Computed values

formula & space group & theory & result \\
\hline
tetragonal Co₂YSi₂ & I4/mmm & DFT (r2SCAN) & shear modulus 109 GPa \\
hexagonal TaZrN₂ & P6₃/mmc & DFT (r2SCAN) & shear modulus 146 GPa; Young's modulus 377 GPa \\
hexagonal BeTi₃Hf₃Ge₂ & P6̄2m & DFT (r2SCAN) & shear modulus 97 GPa; Young's modulus 236 GPa \\
hexagonal Y₂HTe & P6₃mc & r²SCAN+rVV10 & shear modulus 43 GPa; Young's modulus 105 GPa \\
tetragonal AlRu₄Hf₆Y & P4/mmm & DFT (r2SCAN) & shear modulus 72 GPa; Young's modulus 183 GPa \\
tetragonal Ge₂SiAs₄ & I4̄ & DFT (r2SCAN) & shear modulus 36 GPa; Young's modulus 89 GPa \\
tetragonal Ta₆LiC₆F₂ & P4̄m2 & DFT (r2SCAN) & shear modulus 126 GPa; Young's modulus 315 GPa \\
hexagonal Mn₃Ta₂Ge & P6₃/mmc & DFT (r2SCAN) & shear modulus 119 GPa; Young's modulus 292 GPa \\